CoNiGeSi [Pmc21]
functional: PBEsol
density of states within about 0.2 eV of the Fermi level: 0.348 states/eV per atom

FeNi2 [I4/mmm]
functional: AM05
density of states within about 0.2 eV of the Fermi level: 0.849 states/eV per atom
mean Fermi velocity: 3.517 10⁵ m/s
spin polarisation near the Fermi level: -50.99 %
largest spin moment on one atom: 2.482 μB
energy relative to the Cmmm structure: 16.88 meV/atom

ScZrCo4 [F-43m]
functional: revPBE
density of states within about 0.2 eV of the Fermi level: 1.046 states/eV per atom

simple cubic Ge [Pm-3m]
functional: WC
density of states within about 0.2 eV of the Fermi level: 0.484 states/eV per atom
mean Fermi velocity: 14.13 10⁵ m/s